Simulation summary

[PBEsol] α-In2Se3-type single layer of AlInSeTe2 whose five atomic planes run Te, Al, Se, In, Te from the bottom up, reversed form (fourfold metal above) on the polar form's lattice, polar form being the one with its fourfold metal below (remark: not checked against measurements): out-of-plane electrostatic potential difference Δφ, vacuum above minus below = 1.227 V